Computed values

- SrReF$_{6}$ in Fm$\bar{3}$m: DFT (r2SCAN) volume 21 Å³ per atom